DFT results

Co3CuAl4(110) surface (P2/m, no. 10), film thickness 4.6 Å; HSE06 (remark: doubtful); WF 4.55 eV
FeCoPt2(010) surface (Cm, no. 8), film thickness 4.0 Å; PBEsol; WF 4.90 eV